DFT results

NaVO$_{2}$F$_{2}$ [P2$_{1}$, No. 4] | r2SCAN (remark: signs depend on the cell's orientation) | lattice contribution to the linear electro-optic coefficient r$_{22}$: 56.0 pm/V | lattice contribution to the linear electro-optic coefficient r$_{12}$: 4.88 pm/V | lattice contribution to the linear electro-optic coefficient r$_{61}$: 1.35 pm/V | lattice contribution to the linear electro-optic coefficient r$_{52}$: -1.47 pm/V | lattice contribution to the linear electro-optic coefficient r$_{32}$: 1.73 pm/V | lattice contribution to the linear electro-optic coefficient r$_{43}$: -0.91 pm/V